formula, symmetry, method, remark, energy of NH3's fragments side by side in the try's functional [eV]
Ce3Ni3Sb4(110) surface, I-43d, r2SCAN+rVV10, "on (110), next to Ce and Ni", -0.98